Calculated properties

When InCdIBr4 in C2/m, No. 12 is calculated with r2SCAN+rVV10, the electrons per atom (filled shells, Cd 4d) is 10, the band centre from the valence band top (filled shells, Cd 4d) is -7.81 eV, the electrons per atom (filled shells, In 5s) is 0.9, the band centre from the valence band top (filled shells, In 5s) is -6.01 eV, the electrons per atom (filled shells, In 5p) is 1.4 and the electrons per atom (filled shells, I 5p) is 5.5.

When Sr2SiTe2Se2 in P21/m, No. 11 is calculated with r2SCAN+rVV10, the electrons per atom (filled shells, Si 3p) is 2.4, the electrons per atom (filled shells, Te 5s) is 1.8, the band centre from the valence band top (filled shells, Te 5s) is -10.63 eV, the electrons per atom (filled shells, Te 5p) is 4.9, the band centre from the valence band top (filled shells, Te 5p) is -1.94 eV and the electrons per atom (filled shells, Se 4p) is 4.9.